First-principles data

| crystal | symmetry | case | functional | result |
|---|---|---|---|---|
| Sn2CoNa4 | #12 | - | DFT-PBE | net magnetic moment μ 0.00 μ_B/atom |
| NbMoCN | C2 | -3% biaxial strain in the (001) plane | SevenNet-0 (machine-learned potential) | total energy per atom referenced to zero strain 27.59 meV per atom; mean in-plane stress (negative in compression) -13.81 GPa |